First-principles data

Within r2SCAN+U, beta′-MoO3 is found to have a bulk elastic modulus of 35 GPa.